Computed values

Task: estimate the PET-OMat-S+D3(BJ) (machine-learned potential) result for a 2D form of orthorhombic chromous iodide (4 layers).
Answer: cleavage energy 0.27 J m-2

Q: What does SevenNet-0+D3(BJ) (machine-learned potential) give for a 2D form of monoclinic ordered Mo0.5W0.5S2 (space group C2/m) (2 layers)?
A: The cleavage energy is 0.53 J m-2.